1. a-InGaO (In:Ga = 1:2), O atom (bonded to 3 Ga; 3.93 Å from the defect) at an O vacancy holding two H (charge +2; as one H on metal and a hydroxyl; the missing O was bonded to 4 Ga; nearest metals Ga at 1.8 Å, Ga at 2.0 Å, Ga at 2.2 Å, Ga at 2.2 Å and Ga at 3.3 Å): r2SCAN (remark: such values missed their lab check; a learned potential made the glass) quadrupole coupling C_Q of ¹⁷O 5.17 MHz, field-gradient asymmetry η 0.32
2. low-density a-InGaZnO4 (ρ = 4.75 g/cm³), O atom (bonded to 2 Ga and 1 Zn; 2.74 Å from the defect) at an O vacancy (charge 0; the missing O was bonded to 1 In, 1 Ga and 1 Zn; nearest metals In at 1.5 Å, Zn at 1.7 Å, Ga at 2.7 Å, Zn at 2.9 Å and Zn at 3.5 Å): r2SCAN (remark: not checked against measurements; a learned potential made the glass; includes a lasting rearrangement of the glass; with the core hole its sign may differ) initial-state O 1s binding-energy shift (relative to its element's mean in the defect-free film) 0.40 eV, initial-state O 1s binding-energy shift (relative to the same atom without the defect) 0.10 eV
3. a free-standing (001) film of 6 cation layers cut from polar orthorhombic (Pca21) Hf0.5Zr0.5O2, polar axis c, Hf and Zr in alternate planes, with 1 × (OH⁻ added on the positive face and H⁺ added on the negative face) per 26 Å² cell: r2SCAN on r2SCAN+rVV10 geometries (remark: not checked against measurements) surface energy (mean of both faces, relative to the crystal and free H2O at 0 K) 1.28 J/m², energy relative to the bulk monoclinic (P21/c) phase and free H2O at 0 K 407.5 meV per cation, energy of the crystal that it was cut from relative to the bulk monoclinic (P21/c) phase 55.3 meV per cation
4. gas-phase dissociative ionization e⁻ + Al(OiPr)2 → Al(OiPr)⁺ + OiPr + 2 e⁻: r2SCAN-D4//ωB97X-D3(BJ) (remark: not checked against measurements) thermochemical threshold energy at 0 K 11.20 eV
5. the gas-phase reaction cyclo[C(CH3)(SiI3)CHCHCHCH] → cyclo[CHCHCHCHCI(CH3)] + SiI2: CCSD(T)//PBE0-D3(BJ) (remark: not checked against measurements) reaction enthalpy at 298 K 270.2 kJ/mol
6. a-In–Ga–Zn–O with cation ratio In:Ga:Zn = 3:1:2, O atom (bonded to 4 In; 3.04 Å from the defect) at an O vacancy (charge 0; the missing O was bonded to 3 In and 1 Zn; nearest metals Zn at 1.6 Å, In at 1.9 Å, In at 2.5 Å, In at 2.9 Å and In at 3.1 Å): LAK on r2SCAN geometries (remark: such values missed their lab check; a learned potential made the glass; it may ionize in a larger cell) quadrupole coupling C_Q of ¹⁷O -3.11 MHz
7. Mo(NtBu)2(NMe2)2 adsorbed on amorphous Si3N4 with 4.3 NH2 and 4.3 NH per nm², not dissociated, surface concentration 0.43E14 cm-2: r2SCAN+rVV10 (remark: partly dissociated, with a bond stretched by over 18%; one small patch, and a learned potential made the glass; the surface is metastable, as it has a lower form; a bond of the surface opens) net Bader charge on the adsorbate -0.06 e, vacuum level shift on adsorption -0.25 eV
8. an isolated pair of neutral B and Pt atoms, lowest electronic state found, head-on collision, by centre-of-mass energy: scalar-relativistic PBE0 (remark: not checked against measurements; lacks spin-orbit coupling, which matters here) distance of closest approach (at 1 eV) 1.324 Å, distance of closest approach (at 3 eV) 1.283 Å, distance of closest approach (at 10 eV) 1.183 Å, distance of closest approach (at 30 eV) 1.032 Å, distance of closest approach (at 100 eV) 0.827 Å
9. intermediate (INT) between the reactants MoOCl3 + BH3 and the addition product MoH(BH2O)Cl3 in the gas phase, doublet, with both the old and the new bonds: PW6B95-D3(BJ)//ωB97X-D3(BJ) (remark: not checked against measurements) enthalpy at 298 K relative to the separated reactants -84.0 kJ/mol
10. (111) face of bare copper, ordered monolayer of the phosphonic acid C8H19O3P (R-PO(OH)2 → RPO3H* + ½ H2, R = octyl), 4.55 molecules/nm², 1 per cell: rev-vdW-DF2 (remark: not checked against measurements) reaction energy per molecule (from the uncoated surface and the gas, negative if favourable) -1.93 eV, reaction energy per area (from the uncoated surface and the gas, negative if favourable) -8.8 eV/nm², work function of the uncoated surface 5.06 eV
11. clean α-Al2O3(0001) surface, surface Al atom (bonded to 5 O; 1.5 Å below the adsorbate-free surface's top heavy atom) beside reacted SiMe2(NMe2)2 (split into C4H12NSi (on Al and O) and C2H6N (on Al)), surface concentration Γ = 0.73 nm⁻²: HSE06 ΔSCF on r2SCAN+rVV10 geometries (remark: its lab check passed, but had no case like this; its calibration, in a metal, may not carry over; other products may be lower) core-level Al 2p3/2 binding energy (from the vacuum level of the adsorbate-free surface, calibrated to one measured line) 78.79 eV
12. a free-standing (010) film of 2 cation layers cut from brookite (Pbca) TiO2, indexed on a 9.2 × 5.4 × 5.1 Å cell, bare: PBEsol on r2SCAN+rVV10 geometries (remark: not checked against measurements; these methods wrongly put other TiO2 phases below rutile) energy of the crystal that it was cut from relative to the bulk rutile (P42/mnm) phase -41.9 meV per cation
13. a-InGaO (In:Ga = 3:1), In atom (bonded to 6 O; 3.42 Å from the defect) at an O vacancy holding one H (charge +1; as H on metal; the missing O was bonded to 4 In; nearest metals In at 2.0 Å, In at 2.4 Å, In at 2.5 Å, In at 2.6 Å and In at 3.2 Å): LAK on r2SCAN geometries (remark: such values missed their lab check, which had only other elements; a learned potential made the glass) quadrupole coupling C_Q of ¹¹⁵In 198 MHz
14. gas-phase protolysis Ir(EtCp)(chd) + HCOOH → Ir(HCOO)(chd) + EtCpH, EtCpH: 1-ethylcyclopentadiene, chd: 1,3-cyclohexadiene: transition-state theory with Eckart tunneling on PBE0-D3(BJ)//ωB97X-D3(BJ) (remark: the same calculation in ωB97M-V missed its lab check on rates) log10 of the rate constant in cm³ molecule⁻¹ s⁻¹ (100 °C, high-pressure limit) -33.8, log10 of the rate constant in cm³ molecule⁻¹ s⁻¹ (200 °C, high-pressure limit) -29.8, log10 of the rate constant in cm³ molecule⁻¹ s⁻¹ (300 °C, high-pressure limit) -27.2, log10 of the rate constant in cm³ molecule⁻¹ s⁻¹ (400 °C, high-pressure limit) -25.3
15. cubic SrTiO3 (Pm-3m, cubic), Zn_Sr center: HSE06 lowest stable charge 0.00 e
16. orthorhombic RhSi (Pnma, orthorhombic), (1 0 2)-oriented surface, outer planes as cut: Rh/Si/RhSi/Si at depths of 0.0/0.6/0.9/1.3 Å, axes: 5.6 × 3.1 × 6.4 Å: rev-vdW-DF2 (remark: not checked against measurements) work function 4.99 eV